When an O atom (bonded to 3 In and 1 Zn; 3.17 Å from the defect) at an O vacancy (charge +2; the missing O was bonded to 2 In and 1 Zn; nearest metals Zn at 2.2 Å, In at 2.3 Å, In at 2.9 Å, Ga at 3.0 Å and In at 3.6 Å) in amorphous 10:1:1 indium-gallium-zinc oxide is calculated with DFT-r2SCAN (remark: such values missed their lab check; a learned potential made the glass), the nuclear quadrupole coupling constant C_Q of ¹⁷O is -3.35 MHz and the ηQ is 0.29.
We ran LAK on r2SCAN geometries on an O atom (bonded to 1 Ga and 3 Zn; 3.79 Å from the defect) at an O vacancy (charge +2; the missing O was bonded to 4 Zn; nearest metals Zn at 1.9 Å, Zn at 2.0 Å, Zn at 2.3 Å, Zn at 2.4 Å and Ga at 2.9 Å) in a-Ga-Zn-O (cation ratio Ga:Zn = 1:5) (remark: such values missed their lab check; a learned potential made the glass) and found that its nuclear quadrupole coupling constant C_Q of ¹⁷O is -2.62 MHz.
When an O atom (bonded to 3 In and 1 Zn; 3.96 Å from the defect) at interstitial H (charge +1; as a hydroxyl; nearest metals Zn at 2.3 Å, Zn at 2.4 Å, In at 2.7 Å, Zn at 2.9 Å and Zn at 3.2 Å) in a-In-Zn-O (cation ratio In:Zn = 1:3) is calculated with HSE06 on r2SCAN geometries (remark: such values missed their lab check; a learned potential made the glass; includes a lasting rearrangement of the glass), the nuclear quadrupole coupling constant C_Q of ¹⁷O is -2.61 MHz.
We ran HSE06 on r2SCAN geometries on an O atom (bonded to 4 In at 2.13 to 2.19 Å) in glassy In2O3 (pristine structure from quench run 7) (remark: such values missed their lab check; a learned potential made the glass) and found that its nuclear quadrupole coupling constant C_Q of ¹⁷O is -2.60 MHz.